Computed values

| compound | space group | theory | calculated band gap [eV] |
|---|---|---|---|
| Sr$_6$Ga$_2$Bi intermetallic | Immm | r²SCAN | 0.0 |